First-principles data

Within ωB97M-V//ωB97X-D3(BJ), the gas-phase dissociation (CH2SiH3)2 → SiH3CH2CH2 + SiH3 (parent molecule: 1,4-disilabutane) (remark: not checked against measurements) is found to have a bond dissociation energy D_0 of 3.54 eV.